First-principles data

γ′-TiCo3, uniaxially strained by +2.4% along [111] by PBEsol+SOC -> density of states within about 0.2 eV of the Fermi energy 1.273 states/eV per atom, highest spin magnetic moment among all atomic sites 1.022 Bohr magnetons, largest orbital moment magnitude on any atom 0.052 Bohr magnetons